r²SCAN gives BAs (F-43m) with O on 3.12% of the As sites (1.1×10²¹ cm⁻³) (periodic array of neutral dopants, at the undoped r2SCAN lattice, site symmetry mm2) (remark: not checked against measurements; another form is close in energy, and other methods may prefer it) a mean nearest-neighbor distance of O of 2.123 Å, a shortest nearest-neighbor distance of O of 1.449 Å, a longest nearest-neighbor distance of O of 2.796 Å, a displacement of O from the lattice site of 0.66 Å, a magnetic moment per dopant of 1 μB and a mean nearest-neighbor distance of the replaced atom in the undoped host of 2.072 Å.